First-principles data

triclinic C$_{20}$H$_{15}$N$_{3}$O$_{2}$ in P$\bar{1}$, #2; r2SCAN+rVV10; V/N: 10 A^3/atom